DFT results

Crystal; Space group; System; Method; Remark; Surface energy per unit area [J/m²]
Li2CuAlP2; P-4m2; (101) surface; r²SCAN; may be polar; 0.72
Nb₂Ni₅Cu(001) surface; No. 6; nonmagnetic calculation; r²SCAN; -; 2.26
Hf₂(CN₂)N₂(10-11) surface; No. 164; -; r2SCAN+rVV10; -; 1.22
ScPt5Ge; P4/mmm; (113) surface; r²SCAN; -; 1.81
CuGaBPO₆(11-1) surface; No. 9; -; r²SCAN; -; 0.69
TaNb4S4; I4/m; (120) surface; GGA-PBEsol; -; 1.24
Cs₅RbPtTe₂(610) surface; No. 62; -; r2SCAN+rVV10; -; 0.30
ScTiTaOs₄Al(100) surface; No. 123; -; GGA-PBEsol; -; 2.85
Sc₂W₅B₇(001) surface; No. 63; -; r²SCAN; -; 2.86
Tl₄V₂O₇(10-11) surface; No. 164; -; r²SCAN; -; 0.27
AgScHfSe₄(121) surface; No. 74; -; r²SCAN; -; 0.57
LaAl2; P6/mmm; (10-12) surface; r²SCAN; -; 1.17